First-principles data

According to r2SCAN+rVV10, W7Ta (space group P4/mmm) has a G of 152 GPa and a Young's modulus of 392 GPa. According to r2SCAN, Sc3S (space group Cmcm) has a G of 50 GPa and a Young's modulus of 122 GPa. According to PBEsol, BeY2O4 (space group Pnma) has a G of 62 GPa and a Young's modulus of 158 GPa. According to r2SCAN+rVV10, SnPbS2 (space group Pmc2_1) has a G of 22 GPa and a Young's modulus of 54 GPa. According to r2SCAN+rVV10, MgCd2Se3 (space group Cmc21) has a G of 15 GPa and a Young's modulus of 41 GPa. At the r2SCAN level, MoNb3 (space group Fm-3m) shows a G of 28 GPa and a Young's modulus of 81 GPa. At the r2SCAN level, Al2ZnHf (space group P4/mmm) shows a G of 86 GPa and a Young's modulus of 208 GPa. At the r2SCAN level, orthorhombic SnPd shows a G of 40 GPa. At the r2SCAN+rVV10 level, LiBiSnTe3 (space group Imm2) shows a G of 23 GPa and a Young's modulus of 58 GPa. At the r2SCAN level, TaCuRb2Te4 (space group Fddd) shows a G of 6 GPa and a Young's modulus of 16 GPa. According to r2SCAN, elpasolite-type GaNaK2F6 (space group Fm-3m) has a G of 31 GPa and a Young's modulus of 78 GPa. At the r2SCAN level, Bi2ZnTi4 (space group I4/mcm) shows a G of 50 GPa and a Young's modulus of 123 GPa. According to r2SCAN+U, AuAsO4 (space group C2/c) has a G of 16 GPa and a Young's modulus of 40 GPa. According to r2SCAN+U, MoVCrO7 (space group P-1) has a G of 30 GPa and a Young's modulus of 82 GPa. According to r2SCAN+rVV10, Hf3Se2 (space group I4/mmm) has a G of 51 GPa and a Young's modulus of 124 GPa. At the r2SCAN level, WLiNa3O5 (space group P-1) shows a G of 47 GPa and a Young's modulus of 114 GPa. At the r2SCAN level, Zr4ScTe8 (space group C2/m) shows a G of 28 GPa and a Young's modulus of 69 GPa. At the r2SCAN+U+rVV10 level, barium hexafluorotitanate (BaTiF6) (space group R-3m) shows a G of 29 GPa and a Young's modulus of 76 GPa. At the r2SCAN+rVV10 level, BiMg3Li4 (space group Im-3m) shows a G of 21 GPa and a Young's modulus of 51 GPa. At the r2SCAN level, BaZr4As6O24 (space group R-3) shows a G of 36 GPa and a Young's modulus of 87 GPa. According to r2SCAN, Ta3C (space group R-3m) has a G of 53 GPa and a Young's modulus of 147 GPa. According to r2SCAN, Sn4Al2Sr3 (space group C2/m) has a G of 24 GPa and a Young's modulus of 61 GPa. At the r2SCAN level, AlY3S6 (space group Cmc2_1) shows a G of 33 GPa and a Young's modulus of 85 GPa. At the r2SCAN+rVV10 level, Nd2InGa2 (space group P4/mbm) shows a G of 41 GPa and a Young's modulus of 103 GPa.